Computed values

formula  case  method  remark  equilibrium charge state for any Fermi level position in the Si gap [e]
a regular Si atom (as a self-trapping site) near the interface of HfO2/nitrided SiO2 on Si(001)  2.9 Å into the amorphous SiO2 from interface 3, the second interface of SiO2 with HfO2, at a site bonded to 4 O  HSE  one site in one model; shallow levels aren't counted  0.00
O interstitial near the Si(110) interface with SiO₂  0.3 Å into the amorphous SiO2 from interface 1, bonded to 2 Si at charge 0  r²SCAN  one site in one model; shallow levels aren't counted; the defect moves or rebonds away from this site  0.00